Calculated properties

the gas-phase dissociative ionization e⁻ + La(SH)3 → La(SH)2⁺ + SH + 2 e⁻ by r2SCAN-D4//ωB97X-D3(BJ) (remark: not checked against measurements) -> reaction threshold energy from thermochemistry at 0 K 9.59 eV
gas-phase dissociative ionization e⁻ + Ta(OEt)5 → Ta(OEt)4⁺ + OEt + 2 e⁻ by B2GP-PLYP-D3(BJ)//ωB97X-D3(BJ) (remark: not checked against measurements; a structure keeps a stray imaginary mode) -> reaction threshold energy from thermochemistry at 0 K 8.73 eV
gas-phase negative ion formation via e⁻ + HfCl3(NSi2H6) → HfCl2(NSi2H6) + Cl⁻ by B2GP-PLYP-D3(BJ)//ωB97X-D3(BJ) (remark: not checked against measurements) -> reaction threshold energy from thermochemistry at 0 K 1.83 eV
gas-phase negative ion formation via e⁻ + PtI4 → PtI3 + I⁻ by r2SCAN-D4//ωB97X-D3(BJ) (remark: not checked against measurements) -> reaction threshold energy from thermochemistry at 0 K -1.64 eV
gas-phase dissociative ionization e⁻ + GeMe3(NEt2) → GeMe3 + NEt2⁺ (rearranged) + 2 e⁻ by r2SCAN-D4//ωB97X-D3(BJ) (remark: not checked against measurements) -> reaction threshold energy from thermochemistry at 0 K 8.13 eV
the gas-phase dissociative ionization e⁻ + Rh(EtCp)(CO) → Rh(CO) + EtCp⁺ + 2 e⁻ by B2GP-PLYP-D3(BJ)//ωB97X-D3(BJ) (remark: not checked against measurements; a ground state's spin is unsure) -> reaction threshold energy from thermochemistry at 0 K 11.07 eV
gas-phase ion-pair formation e⁻ + ZnMeI → ZnMe⁺ + I⁻ + e⁻ by CCSD(T)//ωB97X-D3(BJ) (remark: not checked against measurements) -> reaction threshold energy from thermochemistry at 0 K 7.80 eV
gas-phase dissociative ionization e⁻ + Mo(PhEt)(CO)2 → Mo(PhEt)(CO)⁺ + CO + 2 e⁻, PhEt: ethylbenzene by r2SCAN-D4//ωB97X-D3(BJ) (remark: not checked against measurements) -> reaction threshold energy from thermochemistry at 0 K 8.64 eV
dipolar dissociation (DD) channel e⁻ + IrOBr3 → Br⁻ + [IrOBr2]⁺ + e⁻ (gas phase) by r2SCAN-D4//ωB97X-D3(BJ) (remark: not checked against measurements) -> reaction threshold energy from thermochemistry at 0 K 7.70 eV
the gas-phase dissociative ionization e⁻ + Ti(SH) → Ti + SH⁺ + 2 e⁻ by ωB97M-V//ωB97X-D3(BJ) (remark: not checked against measurements; a ground state's spin is unsure) -> reaction threshold energy from thermochemistry at 0 K 13.47 eV
gas-phase dissociative electron attachment e⁻ + Co(MeCp) → Co + MeCp⁻ by r2SCAN-D4//ωB97X-D3(BJ) (remark: not checked against measurements) -> reaction threshold energy from thermochemistry at 0 K 1.21 eV
gas-phase dissociative electron attachment e⁻ + GeHMe3 → GeHMe2⁻ + CH3 by CCSD(T)//ωB97X-D3(BJ) (remark: not checked against measurements) -> reaction threshold energy from thermochemistry at 0 K 2.15 eV
dissociative electron attachment to gas-phase NH3 yielding NH2⁻ + H by ωB97M-V//ωB97X-D3(BJ) (remark: not checked against measurements) -> reaction threshold energy from thermochemistry at 0 K 3.87 eV
gas-phase ion-pair formation e⁻ + TaEtCl → TaEt⁺ (rearranged) + Cl⁻ + e⁻ by ωB97M-V//ωB97X-D3(BJ) (remark: not checked against measurements; a ground state's spin is unsure) -> reaction threshold energy from thermochemistry at 0 K 8.31 eV
reaction Ru(CO)4(OH2)(g) + e⁻ → Ru(CO)4⁻(g) + H2O⁺(g) + e⁻ by ωB97M-V//ωB97X-D3(BJ) (remark: not checked against measurements; far from the other functionals) -> reaction threshold energy from thermochemistry at 0 K 11.10 eV
gas-phase electron-impact dissociative ionization TaO2H + e⁻ → H⁺ + TaO2 + 2e⁻ by PBE0-D3(BJ)//ωB97X-D3(BJ) (remark: not checked against measurements) -> reaction threshold energy from thermochemistry at 0 K 16.53 eV